First-principles data

| Compound | Space group | Method | Average DOS within approximately ±0.4 eV of the Fermi level [states/eV per atom] |
|---|---|---|---|
| C15 ThIr2 | - | r2SCAN | 0.791 |
| hexagonal niobium diselenide (NbSe2) | #194 | LDA | 0.592 |